DFT results

crystal, space group, case, measured, method, calculated smallest direct gap [eV]
beta-magnesium dichloride, -, "freestanding sheet, 4 monolayers", bulk MgCl2 (R-3m): band gap 9.2 eV, HSE06@PBE, 7.106
ordered HgSe0.5Te0.5(1 1 0), "Pmc2_1, orthorhombic", d_slab = 11.6 Å, -, HSEsol, 0.917
TiGe2O6(0 0 1), "C2, monoclinic", d_slab = 17.6 Å, -, HSE06, 5.691
Sc2BiO4Br(1 0 1), "P4/mmm, tetragonal", d_slab = 3.6 Å, -, PBEsol, 3.037